Calculated properties

tetragonal N5 Pa4 Zr1 (I4/m) by DFT-PBEsol → shear modulus 109 GPa, modulus of elasticity in tension 285 GPa
Pt8AsTe7 (R3m) by DFT-r2SCAN → shear modulus 23 GPa, modulus of elasticity in tension 59 GPa
SrTb3Sc2Mg2Ge4H3 (P4/nmm) by DFT-r2SCAN → shear modulus 51 GPa, modulus of elasticity in tension 122 GPa
high-pressure clinoenstatite (MgSiO3) (C2/c) by DFT-r2SCAN → shear modulus 84 GPa, modulus of elasticity in tension 205 GPa; vs experiment: MgSiO3 (perovskite, Pnma): shear modulus = 177 GPa (298 K, Brillouin scattering); MgSiO3 (phase not stated): Young's modulus = 90 GPa (ceramic)
trigonal Ac1 N2 (P3121) by DFT-r2SCAN → shear modulus 47 GPa, modulus of elasticity in tension 123 GPa
tetragonal Co34 Ga33 Zr3 (P4/m) by DFT-r2SCAN → shear modulus 82 GPa, modulus of elasticity in tension 211 GPa
rhombohedral Al2 Li2 Pt1 (R-3m) by DFT-r2SCAN → shear modulus 60 GPa, modulus of elasticity in tension 146 GPa
CdSe (P63/mmc) by r2SCAN+rVV10 → shear modulus 14 GPa, modulus of elasticity in tension 40 GPa; vs experiment: CdSe (P63mc): shear modulus = 15 GPa (polycrystal, 298 K), Young's modulus = 42 GPa
wolframite-type GaTaO4 by DFT-r2SCAN → shear modulus 95 GPa, modulus of elasticity in tension 250 GPa
MnTaTe (F-43m) by DFT-r2SCAN → shear modulus 91 GPa, modulus of elasticity in tension 234 GPa
monoclinic N21 Ti19 (Cm) by DFT-r2SCAN → shear modulus 174 GPa, modulus of elasticity in tension 429 GPa
Ag15ZnSiP15N32 (I-4) by DFT-PBEsol → shear modulus 83 GPa, modulus of elasticity in tension 219 GPa
triclinic Ba18 Bi11 O48 P1 (P1) by DFT-r2SCAN → shear modulus 21 GPa, modulus of elasticity in tension 55 GPa
SrLuGaSiO6 (P21/c) by DFT-r2SCAN → shear modulus 58 GPa, modulus of elasticity in tension 149 GPa
rhombohedral Co3 Si1 Ti2 (R-3m) by DFT-r2SCAN → shear modulus 125 GPa, modulus of elasticity in tension 317 GPa
CoB (Cmcm) by DFT-r2SCAN → shear modulus 163 GPa, modulus of elasticity in tension 414 GPa